Calculated properties

Nb2WMo3 (Cmm2, no. 35)
functional: PET-OMat-S (machine-learned potential)
V/N: 17 Å^3/atom

CsCl-type TiOs, (110) facet, 8.7 Å film
functional: DFT-PBEsol
electronic DOS in a window of about ±0.2 eV centered on the Fermi energy: 0.702 states/eV per atom

Ag10P2S8I3Cl (Cm, no. 8)
functional: MACE-MPA-0 (machine-learned potential)
formation energy: -0.2 eV/atom

WMoS2Se2 (Pm, no. 6)
functional: PBE+D3(BJ)
remark: doubtful
CBM effective mass: 0.57 m0

In3AlGa2N6 (P31m, no. 157), (10-10) facet, 10.1 Å film
functional: HSE06@PBE
calculated E_gap: 1.7 eV

ScNbGa2Sb2 (Amm2, no. 38)
functional: MACE-MPA-0 (machine-learned potential)
bulk modulus: 91 GPa

CdHgBe2S4 (P3m1), (11-20) surface, 5.6 Å film
functional: PBE+D3(BJ)
calculated min. direct gap: 2.297 eV

hexagonal WSi2 (P6222), In substituting for Si, 1 in 18
functional: DFT-PBE
substitution energy E_sub: 2.0 eV

In5GaPSb2As3 (Cm)
functional: revPBE
remark: doubtful: it includes the strain energy of another functional's geometry
formation energy: -0.2 eV/atom

TiV3Al2C2 (P3m1, no. 156)
functional: DFT-PBEsol
electronic DOS in a window of about ±0.4 eV centered on the Fermi energy: 0.503 states/eV per atom

MoWSe4 (P-3m1, no. 164), arsenic atom occupying a selenium lattice site (site 2 of 4), 1 in 24
functional: MACE-MPA-0+D3(BJ) (machine-learned potential)
substitution energy E_sub: 1.3 eV

NbW2Si6 (C2/m, no. 12)
functional: DFT (LDA)
calculated E_gap: 0.0 eV

CoRh2O4 (Fd-3m, no. 227)
functional: DFT-PBEsol
mass density: 7.268 g/cc
average distance from each atom to its closest neighbor: 1.971 Å
lattice parameter a: 8.438 Å
average distance d_avg from Co to the 4 nearest atoms: 1.941 Å
observed: a = 8.495 Å (spinel)

Ga2AlBN2P2 (Pm, no. 6)
functional: DFT-PBEsol
formation energy: -0.4 eV/atom

HfTiGe2Si2 (C2, no. 5), (100) facet, 4.4 Å film
functional: DFT-PBE
remark: doubtful
electronic DOS in a window of about ±0.2 eV centered on the Fermi energy: 0.357 states/eV per atom

Al2In2AsSb3 (Cmm2, no. 35)
functional: DFT-PBEsol
V/N: 30 Å^3/atom

CdZnSiO4 (I212121), N substituting for O (site 2 of 2), 1 in 16
functional: DFT-PBEsol
substitution energy E_sub: 4.6 eV

Ru2IrNi2Al5 (P4mm), (110) surface, 4.2 Å film
functional: DFT-PBE
calculated E_gap: 0.0 eV

Sc2HfZrCo4In2 (Amm2, no. 38)
functional: DFT-PBEsol
remark: doubtful: it includes the strain energy of another functional's geometry
formation energy referenced to the Cmmm phases of ScZrCo2In and ScHfCo2In: 0.224 meV per atom

Li2ScAg2 (C2/m, no. 12), (110) facet, 10.4 Å film
functional: PET-OMAD-S (machine-learned potential)
surface energy per unit area: 1.0 J m-2

GaAl7N8 (Pm, no. 6), neutral nitrogen vacancy (site 3 of 8), 32-atom cell, from the pure elements
functional: DFT-PBEsol
formation energy E_f: 6.0 eV

bcc Fe, (111) facet, 5.6 Å film
functional: DFT-PBEsol
average distance from each atom to its closest neighbor: 2.359 Å
vertical distance between the film's topmost and bottommost nuclei: 4.666 Å
shortest interatomic distance d_min: 2.333 Å

Ta2O5 (Pmmn), (010) surface, 19.5 Å film
functional: vdW-DF-C09
IP: 5.4 eV

β-PbO (Pbcm, no. 57), 2D form, 4 layers
functional: MACE-MPA-0+D3(BJ) (machine-learned potential)
cleavage energy E_cl: 0.5 J m-2